First-principles data

Task: estimate the TASK result for SnGe3Se4 (Pm).
Answer: calculated minimum vertical band gap 1.501 eV

Q: What does r²SCAN give for CaLa$_{2}$SnO$_{6}$ (#146)?
A: The calculated minimum vertical band gap is 4.872 eV.